Calculated properties

Ag2Ni2O3 (P212121) by r²SCAN => largest spin moment on one atom 1.610 μB
AgNiHfO4 (Imma) by r²SCAN => largest spin moment on one atom 1.340 μB
KLi$_{2}$Mn$_{6}$O$_{12}$ (P$\bar{3}$, trigonal) by PBE+U => largest spin moment on one atom 3.680 μB
LaYFe$_{2}$O$_{6}$ (P4/mmm, tetragonal) by HSE => largest spin moment on one atom 4.262 μB